Computed values

Calculations on interstitial O near the interface of amorphous SiO2 on amorphous InGaZnO4 (model 2) (1.9 Å into the amorphous SiO2 from interface 2, bonded to 1 O at charge +1, bonded to 1 In + 1 Si at charge -2) with TASK (remark: one site in one model; shallow levels aren't counted; includes a wider rearrangement of the stack; the defect moves or rebonds away from this site) yield a stable charge with the Fermi level at the VBM of amorphous InGaZnO4 of 1 e and a stable charge with the Fermi level at the CBM of amorphous InGaZnO4 of -2 e.